Q: What does r²SCAN give for cubic perovskite TlMnF<sub>3</sub>?
A: The ρ is 6.94 g/cc, the E<sub>hull</sub> (compound itself excluded from the hull) is -25 meV per atom and the cohesive energy (E<sub>coh</sub>) is 4.13 eV atom⁻¹.
Measurements on it find a density of 6.79 g/cm³ (cubic perovskite).

Q: What does r²SCAN give for Zr<sub>5</sub>As<sub>2</sub>Te<sub>4</sub> in No. 12 (remark: the magnetic order is undecided)?
A: The maximum on-site magnetic moment is 0.20 Bohr magnetons, the saturation magnetic polarisation J<sub>s</sub> is 0.02 T, the magnitude of the spin polarization at the Fermi level is 13 % and the lowest energy among non-FM spin configurations, referenced to FM is 4 meV per magnetic atom.